Simulation summary

Q: What does r²SCAN with a full core hole give for an O atom (neighbours In at 2.10 Å (which has 5 O), In at 2.12 Å (6 O), In at 2.12 Å (5 O); 2.23 Å from the defect) at an O vacancy (charge +2; the missing O was bonded to 3 In; nearest metals In at 2.2 Å, In at 2.2 Å, In at 2.7 Å, In at 3.4 Å and In at 3.6 Å) in a-In–Ga–Zn–O with cation ratio In:Ga:Zn = 3:1:1 (remark: such values missed their lab check; a learned potential made the glass; includes a lasting rearrangement of the glass)?
A: The O K-edge absorption onset shift relative to the same atom without the defect is 0.15 eV and the centre-of-gravity shift of the O K-edge absorption spectrum with respect to the same atom in the defect-free cell is -0.30 eV.